First-principles data

Calculations on H at the Σ13 (431)[-111] symmetric tilt grain boundary in fcc Cu (most stable site, one solute atom per 0.98 nm²) with DFT-r2SCAN yield a r_min(H–Cu) measured from the solute of 1.72 Å, a net atomic charge of the H solute (Bader) of -0.27 e and a Voronoi volume of the H solute of 7.8 Å3.